DFT results

When atomic H adsorbed on Ru(0001) precovered with 1.3 chd per nm² (1.59 nm² cell, chd: 1,3-cyclohexadiene) is calculated with RPBE//rev-vdW-DF2 (remark: the same calculation in rev-vdW-DF2 missed its lab check on clean surfaces; the search may have missed a lower arrangement of the layer; the clean surface's cell may differ in width), the E_ads − E_ads(clean surface), positive if weaker is 0.02 eV.
When adsorbed COOH on Mo(110) (cyclopentadienyl precoverage 2.3 nm⁻²) (1.75 nm² cell) is calculated with r²SCAN+rVV10//rev-vdW-DF2 (remark: the same calculation in rev-vdW-DF2 missed its lab check on clean surfaces; the clean surface's cell may differ in width), the E_ads − E_ads(clean surface), positive if weaker is -0.03 eV.
We ran optB88-vdW//rev-vdW-DF2 on HCO adsorbed on Rh(111) already carrying 7.9 O adatoms per square nanometre (1.01 nm² cell) (remark: the same calculation in rev-vdW-DF2 missed its lab check on clean surfaces; the layer rearranges into a higher form than its reference, and a lower one may exist; an adsorbed state may be short-lived; the search may have missed a lower arrangement of the layer) and found that its E_ads − E_ads(clean surface), positive if weaker is 0.91 eV.